{"compound": "trigonal AcLaO₂S", "space_group": "P3m1", "method": "r2SCAN+rVV10", "mean atomic volume [Å^3/atom]": 21}
{"compound": "BaAgP", "space_group": "P63/mmc", "method": "r2SCAN+rVV10", "bulk modulus B [GPa]": 59}
{"compound": "tetragonal HgRaSe", "space_group": "P4/nmm", "method": "r2SCAN+rVV10", "net spin moment [μB per atom]": 0.0}
{"compound": "triclinic (H₃O)₆Sn₂SbCl₁₈·24H₂O", "space_group": "P-1", "method": "r2SCAN+rVV10", "remark": "the magnetic order is undecided", "net spin moment [μB per atom]": 0.0}